First-principles data

Crystal & Space group & System & Method & Formation enthalpy [eV] \\
\hline
LiLu4AlSe8 & F-43m & neutral Cu interstitial, 28-atom cell, from the pure elements & DFT-PBEsol & 0.82 \\